{"formula": "the gas-phase reaction GeCl3(NHEt) → GeHCl3 + HN=CHMe", "xc": "PBE0-D3(BJ)", "remark": "not checked against measurements", "reaction enthalpy at 298 K [kJ/mol]": 119.1, "reaction entropy at 298 K and 1 bar [J/(mol K)]": 159}
{"formula": "the gas-phase reaction Co(acac)2 → Co(acac)(CH3) + CH3C(O)CHCO", "case": "acac: acetylacetonate", "xc": "PBE0-D3(BJ)", "remark": "not checked against measurements", "reaction enthalpy at 298 K [kJ/mol]": 307.5, "reaction entropy at 298 K and 1 bar [J/(mol K)]": 227}
{"formula": "the gas-phase abstraction SiCl(CH3)3 + SiH3 → Si(CH3)3 + SiH3Cl", "xc": "ωB97M-V//ωB97X-D3(BJ)", "reaction enthalpy at 298 K [kJ/mol]": 41.8, "Gibbs energy of reaction at 100 °C and 1 bar [kJ/mol]": 38.7, "Gibbs energy of reaction at 200 °C and 1 bar [kJ/mol]": 38.0, "Gibbs energy of reaction at 300 °C and 1 bar [kJ/mol]": 37.5, "Gibbs energy of reaction at 400 °C and 1 bar [kJ/mol]": 37.0}
{"formula": "gas-phase reaction Ru2Cl4(CO)6 → Ru2Cl4(CO)5 + CO", "xc": "CCSD(T)//PBE0-D3(BJ)", "remark": "the same calculation in ωB97M-V missed its lab check", "reaction enthalpy at 298 K [kJ/mol]": 39.6}
{"formula": "metathesis reaction Al(C2H5)3 + BH3 → AlH(C2H5)2 + BH2CH2CH3 in the gas phase", "xc": "PW6B95-D3(BJ)//ωB97X-D3(BJ)", "remark": "not checked against measurements", "reaction enthalpy at 298 K [kJ/mol]": -22.5}
{"formula": "the gas-phase ligand exchange RuCl2(CO)3 + BH3 → RuHCl(CO)3 + BH2Cl", "xc": "r²SCAN-D4//ωB97X-D3(BJ)", "remark": "not checked against measurements", "reaction enthalpy at 298 K [kJ/mol]": -77.5}
{"formula": "reaction of TiBr4 with CH3OH to form Ti(CH3O)Br3 and HBr in the gas phase", "xc": "PW6B95-D3(BJ)//ωB97X-D3(BJ)", "remark": "the same calculation in ωB97M-V missed its lab check on transition metals' reaction enthalpies", "reaction enthalpy at 298 K [kJ/mol]": -16.0}
{"formula": "gas-phase abstraction Ru(dmpd)2 + H → Ru(CH3C(CH2)CHC(CH2)CH2)(dmpd) + H2", "case": "dmpd: 2,4-dimethylpentadienyl", "xc": "PBE0-D3(BJ)//ωB97X-D3(BJ)", "remark": "the same calculation in ωB97M-V missed its lab check on transition metals' reaction enthalpies", "reaction enthalpy at 298 K [kJ/mol]": -23.4}
{"formula": "gas-phase reaction Al(CH3)BrCl → Al(CH3)Cl + Br", "xc": "CCSD(T)//PBE0-D3(BJ)", "remark": "not checked against measurements", "reaction enthalpy at 298 K [kJ/mol]": 428.1}
{"formula": "silyl-transfer reaction TiCl4 + SiHCl3 → Ti(SiCl3)Cl3 + HCl in the gas phase", "xc": "CCSD(T)//ωB97X-D3(BJ)", "remark": "not checked against measurements", "reaction enthalpy at 298 K [kJ/mol]": 155.5}
{"formula": "the gas-phase reaction TaCl4(NHEt) → TaCl4(NH2) + C2H4", "xc": "PBE0-D3(BJ)", "remark": "not checked against measurements", "reaction enthalpy at 298 K [kJ/mol]": 88.0, "reaction entropy at 298 K and 1 bar [J/(mol K)]": 151}
{"formula": "gas-phase NH3 activation by Co(CO)2(NO) through oxidative addition to yield CoH(NH2)(CO)2(NO)", "xc": "PW6B95-D3(BJ)//ωB97X-D3(BJ)", "remark": "the same calculation in ωB97M-V missed its lab check on transition metals' reaction enthalpies; spin-contaminated; a species has a lower, rearranged form; the path may end in a higher isomer of the product", "reaction enthalpy at 298 K [kJ/mol]": 102.6}
{"formula": "gas-phase reaction AlH2(MeCp) → AlH3 + cyclo[C(CH2)CHCHCHCH]", "xc": "RPBE//PBE0-D3(BJ)", "remark": "the same calculation in ωB97M-V missed its lab check", "reaction enthalpy at 298 K [kJ/mol]": 163.2}
{"formula": "gas-phase reaction WO2I2 + SiH4 → WO2HI + SiH3I", "xc": "PBE0-D3(BJ)", "remark": "not checked against measurements", "reaction enthalpy at 298 K [kJ/mol]": 55.1, "reaction entropy at 298 K and 1 bar [J/(mol K)]": 27}
{"formula": "gas-phase protolysis Mo(CH2CHCH2)Cp(CO)2 + HI → MoCpI(CO)2 + CH3CHCH2", "xc": "PBE0-D3(BJ)//ωB97X-D3(BJ)", "remark": "the same calculation in ωB97M-V missed its lab check on transition metals' reaction enthalpies", "reaction enthalpy at 298 K [kJ/mol]": 1.3}
{"formula": "gas-phase reaction Al(C2H5)2Cp → AlH(C2H5)Cp + C2H4", "xc": "optB88-vdW//PBE0-D3(BJ)", "remark": "the same calculation in ωB97M-V missed its lab check", "reaction enthalpy at 298 K [kJ/mol]": 108.5}
{"formula": "reaction of CuCl with HCOOH to form Cu(HCOO) and HCl in the gas phase", "xc": "r²SCAN-D4//ωB97X-D3(BJ)", "remark": "the same calculation in ωB97M-V missed its lab check on transition metals' reaction enthalpies", "reaction enthalpy at 298 K [kJ/mol]": 42.1}
{"formula": "ligand exchange between TaBr5 and SiH3N(CH3)2 to give Ta(N(CH3)2)Br4 and SiH3Br in the gas phase", "xc": "PBE0-D3(BJ)//ωB97X-D3(BJ)", "remark": "not checked against measurements", "reaction enthalpy at 298 K [kJ/mol]": -38.2}
{"formula": "the gas-phase abstraction Ir(EtCp)(chd) + CH3 → Ir(cyclo[C(CH2CH2)CHCHCHCH])(chd) + CH4", "case": "chd: 1,3-cyclohexadiene", "xc": "r²SCAN-D4//ωB97X-D3(BJ)", "remark": "the same calculation in ωB97M-V missed its lab check on transition metals' reaction enthalpies", "reaction enthalpy at 298 K [kJ/mol]": -18.2}
{"formula": "gas-phase reaction Ir(CH2CHCHCH2)Cp → Ir(CH2CHCHCH)Cp + H", "xc": "r²SCAN+rVV10//PBE0-D3(BJ)", "remark": "not checked against measurements", "reaction enthalpy at 298 K [kJ/mol]": 393.0}
{"formula": "gas-phase reaction In(NEtMe)3 + HF → InF(NEtMe)2 + HNEtMe", "xc": "CCSD(T)//PBE0-D3(BJ)", "remark": "not checked against measurements", "reaction enthalpy at 298 K [kJ/mol]": -61.8}
{"formula": "gas-phase reaction Zr(NMe2)3(OtBu) → Zr(NMe2)3(OH) + Me2C=CH2", "xc": "PBE0-D3(BJ)", "remark": "not checked against measurements", "reaction enthalpy at 298 K [kJ/mol]": 79.8, "reaction entropy at 298 K and 1 bar [J/(mol K)]": 205}
{"formula": "gas-phase reaction WO2I2 → WO2I + I", "xc": "CCSD(T)//PBE0-D3(BJ)", "remark": "not checked against measurements", "reaction enthalpy at 298 K [kJ/mol]": 310.8}
{"formula": "the gas-phase reaction SiCl3(CH2CH2CH3) + Si(NH2)4 → SiCl2(NH2)(CH2CH2CH3) + SiCl(NH2)3", "case": "second reactant: a molecular model of an amino group; surface modeled: silicon nitride", "xc": "r²SCAN-D4//ωB97X-D3(BJ)", "remark": "not checked against measurements", "reaction enthalpy at 298 K [kJ/mol]": -14.4}